Calculated properties

YSc$_{2}$InN (space group P4/mmm, No. 123) / hybrid DFT (HSE06) / density of states N(E) averaged over approximately E$_{F}$ ± 0.2 eV: 0.402 states/eV per atom / Voigt–Reuss–Hill shear modulus: 82.18 GPa / Hill Young's modulus E$_{H}$: 195.7 GPa / single-crystal elastic constant C11: 204.5 GPa / single-crystal elastic constant C12: 68.65 GPa / single-crystal elastic constant C13: 45.11 GPa
Mg2Zr2Al (space group I4/mmm) / revTPSS / density of states N(E) averaged over approximately E$_{F}$ ± 0.2 eV: 0.622 states/eV per atom
Sc$_{4}$HfCd (space group P4/mmm, No. 123) / DFT (LDA) / density of states N(E) averaged over approximately E$_{F}$ ± 0.2 eV: 1.523 states/eV per atom
Ga$_{3}$AlN$_{2}$P$_{2}$ (space group P3m1, No. 156) / DFT (LDA) / density of states N(E) averaged over approximately E$_{F}$ ± 0.2 eV: 0.092 states/eV per atom
Hf$_{3}$VCN$_{3}$ (space group Pmmm, No. 47) / SCAN+rVV10 (remark: doubtful) / density of states N(E) averaged over approximately E$_{F}$ ± 0.2 eV: 0.253 states/eV per atom / largest atomic spin magnetic moment: 2.127 μ_B
CaPd$_{3}$ZnAl (space group P2/m, No. 10), lattice fixed to that of CaNi$_{3}$ZnAl / DFT (PBEsol) / density of states N(E) averaged over approximately E$_{F}$ ± 0.2 eV: 0.381 states/eV per atom
HfZrN$_{2}$ (space group Pmma, No. 51) / DFT (r2SCAN) / density of states N(E) averaged over approximately E$_{F}$ ± 0.2 eV: 0.263 states/eV per atom
ScRhCu$_{2}$ (space group P4/mmm, No. 123) / r2SCAN+rVV10 / density of states N(E) averaged over approximately E$_{F}$ ± 0.2 eV: 0.182 states/eV per atom / average band velocity magnitude at E$_{F}$: 5.267 10⁵ m/s
Rh$_{2}$AlSi$_{2}$ (space group P$\bar{3}$m1, No. 164) / DFT (LDA) / density of states N(E) averaged over approximately E$_{F}$ ± 0.2 eV: 0.222 states/eV per atom
Li$_{2}$AgSn (space group F$\bar{4}$3m, No. 216) / WC / density of states N(E) averaged over approximately E$_{F}$ ± 0.2 eV: 0.261 states/eV per atom / average band velocity magnitude at E$_{F}$: 10.20 10⁵ m/s
Mg$_{4}$Pt$_{2}$InAl (space group P$\bar{6}$m2, No. 187) / DFT (r2SCAN) / density of states N(E) averaged over approximately E$_{F}$ ± 0.2 eV: 0.300 states/eV per atom
TiCr$_{5}$ (space group C2/m, No. 12), ε$_{biax}$ = -0.8% in the (010) plane / DFT (r2SCAN) / density of states N(E) averaged over approximately E$_{F}$ ± 0.2 eV: 0.611 states/eV per atom / strain energy E$_{s}$: 1.758 meV atom⁻¹ / average in-plane stress (tensile positive): -2.829 GPa